Calculated properties

Compound; Symmetry; Functional; Remark; Result
Y3AsS6; Cmc21; DFT-r2SCAN; has imaginary modes; total (electronic + ionic) dielectric constant 14.4
triclinic LiC5H3O4N2·H2O; P1; r²SCAN+rVV10; -; "phonon free energy at 50 K 182 meV/atom; phonon free energy at 100 K 181 meV/atom; phonon free energy at 200 K 175 meV/atom; phonon free energy at 298 K 165 meV/atom; phonon free energy at 600 K 114 meV/atom; phonon free energy at 1000 K 6 meV/atom"